DFT results

With mBEEF, we obtain for cerium at the niobium position (Ce_Nb) in rock-salt niobium(IV) carbide (1 in every 16 substituted) (remark: doubtful: it includes the strain energy of another functional's geometry) an energy of substitution of 1.7 eV.
With DFT-HSE06, we obtain for the (010) face of CaH2F4 (Fddd) (5.0 Å slab) a distance between the top and bottom atomic planes of the slab of 3.908 Å and a shortest interatomic distance of 1.015 Å.
With DFT-HSE06, we obtain for iodine at the chlorine position (I_Cl) in AuBa2O2Cl (R-3m) (1 in every 7 substituted) a calculated largest energy gap near the Fermi level of 3.607 eV and a calculated electronic gap between occupied and empty levels of 3.607 eV.
Calculations on a neutral hafnium-on-niobium antisite defect (Hf_Nb) in NbTaHf (P3m1) (supercell size: 27 atoms, reference: pure elements) with DFT-PBEsol yield a formation enthalpy of 0.2 eV.
Calculations on an atomically thin sheet of Mn2MgO8 (P-3m1) (layer count 1) with rVV10 yield a directionally averaged hole effective mass (harmonic mean) of 2.042 mₑ.
With DFT-r2SCAN, we obtain for the (11-20) face of VNbTa2N4 (P-6m2) (4.3 Å slab) a work function Φ of 4.0 eV.
With r2SCAN+rVV10, we obtain for lutetium at the scandium position (Lu_Sc) in Pd9MnSc2 (P4/mmm) (1 in every 4 substituted) a mean density of states in a window of roughly ±0.4 eV centred on EF of 0.697 states/eV per atom, a spin polarization around the Fermi energy of -2.31 %, a net μ_spin per cell of 9.234 μB and a largest atomic spin magnetic moment of 4.276 μB.
Calculations on a neutral hafnium-on-molybdenum antisite defect (Hf_Mo) in MoHf2N3 (P-6m2) (supercell size: 48 atoms, reference: pure elements) with SG4 (remark: doubtful: it includes the strain energy of another functional's geometry) yield a formation enthalpy of -4.5 eV.
With DFT-HSE06, we obtain for Al4CuCo2Pt (I4/mmm) a calculated E_gap of 0.0 eV.
With r2SCAN+SOC, we obtain for the (10-10) face of Sn2In3RhSr3 (P-62m) (13.3 Å slab) a mean density of states in a window of roughly ±0.2 eV centred on EF of 0.613 states/eV per atom.
With MS-B86bl, we obtain for the (11-20) face of TiLiCsF6 (P312) (10.6 Å slab) an IP of 6.6 eV.
Calculations on Ca5S4Se (C2/m) with MS1 yield a directionally averaged hole effective mass (harmonic mean) of 0.589 mₑ.
Calculations on PtCaGe (P31m) with HSE12s yield a mean density of states in a window of roughly ±0.4 eV centred on EF of 0.345 states/eV per atom.
Calculations on the (100) face of Al2BP3 (Imm2) (9.0 Å slab) with DFT-HSE06 yield a surface energy σ of 0.9 J/m².
With DFT-HSE06, we obtain for the (11-20) surface of Ba4SSe3 (R-3m) (11.5 Å film) an IP of 4.3 eV.
With DFT-r2SCAN, we obtain for La3ZnO6 (Cmc21) an a of 9.449 Å, a unit-cell edge length b of 11.80 Å and a c of 5.683 Å.